When the reaction B-O-H* + HfCl4 → B-O-HfCl3* + HCl (next cycle's ligand exchange; following O-H* + BCl3 → O-BCl2* + HCl and then O-BCl2* + H2O → O-BCl(OH)* + HCl and then O-BCl(OH)* + H2O → O-B(OH)2* + HCl; the grafted B is bonded to one O of the surface) on α-cristobalite SiO2(101) with 4.9 single silanols per nm² (1.63 nm² cell) is calculated with RPBE//r2SCAN+rVV10 (remark: not checked against measurements), the adsorption energy before reaction (negative if bound) is 0.14 eV, the reaction energy (from the separated reactants to the separated products) is 0.41 eV, the reaction energy (from the separated reactants to the separated products, at the best site found) is 0.34 eV, the reaction energy (from the separated reactants to the adsorbed products, before desorption) is 0.52 eV and the desorption energy of the gaseous product is -0.10 eV.
When the reaction SiHCl3(g) → SiCl3* + H* (dissociative adsorption) at two neighbouring atoms of a step's edge (bare Si and bare Si) on otherwise H-covered Si(001)-2×1 with unrebonded SB steps (4.73 nm² cell) is calculated with rev-vdW-DF2//r2SCAN+rVV10 (remark: not checked against measurements), the adsorption energy before reaction (negative if bound) is -0.38 eV and the reaction energy (from the separated reactants to the product) is -2.22 eV.
When the reaction Si2H6(g) → SiH3* + SiH3* (dissociative adsorption) at the two atoms of one dimer (bare Si and bare Si) on H-terminated Si(001)-(2×1) apart from the reaction site, with one Ge atom in the nearest equivalent top-layer site not bonded to the reaction site (2.36 nm² cell) is calculated with RPBE//r2SCAN+rVV10 (remark: not checked against measurements), the adsorption energy before reaction (negative if bound) is 0.17 eV and the reaction energy (from the separated reactants to the product) is -1.89 eV.